With RPBE on rescaled r²SCAN geometries, we obtain for a freestanding 1.24 nm (100) film of cubic CoSi2 (cobalt disilicide) (Fm-3m) (9 atomic layers, Si-terminated on both sides, ordered N adlayer of 7.1 atoms/nm² on the top surface, T = 300 K, transport along [011]) (remark: not checked against measurements) a ballistic electrical conductance per unit transverse length of 8.77 G₀/nm, a ballistic conductance normalised to cross-sectional area of 0.541 ×10¹⁵ S/m², a ballistic conductance per unit area relative to bulk of 0.690, a conductivity normalised by its bulk value at the same constant τ of 0.585 and a fraction of the adsorbate-free film's ballistic conductance along the same lattice direction of 0.634.